In$_2$Se$_4$Yb (space group #66) was studied in r²SCAN+rVV10 (remark: may be too low, without LO-TO splitting), where its max. phonon frequency equals 252 1/cm.
FO$_3$V$_2$ (space group #74) was studied in r²SCAN+U, where its max. phonon frequency equals 785 1/cm, its highest long-wavelength LO phonon frequency ω$_{LO}$ equals 760 1/cm, its phonon band center equals 379 1/cm, its first-moment Debye temperature equals 728 K, its maximum phonon gap width Δω$_{max}$ equals 0 1/cm and its zero-point energy (ZPE) equals 70.5 meV atom⁻¹.
Within r²SCAN+rVV10, CaO$_4$ (space group #10) is found to have a max. phonon frequency of 1583 1/cm, a phonon band center of 329 1/cm, a first-moment Debye temperature of 631 K, a maximum phonon gap width Δω$_{max}$ of 683 1/cm, a zero-point energy (ZPE) of 61.2 meV atom⁻¹ and a specific heat at constant volume at 298 K of 0.974 J/(g K).
S$_3$SrTe (space group #33) was studied in r²SCAN+rVV10, where its max. phonon frequency equals 372 1/cm, its highest long-wavelength LO phonon frequency ω$_{LO}$ equals 372 1/cm, its phonon band center equals 166 1/cm, its first-moment Debye temperature equals 318 K, its maximum phonon gap width Δω$_{max}$ equals 59 1/cm and its zero-point energy (ZPE) equals 30.8 meV atom⁻¹.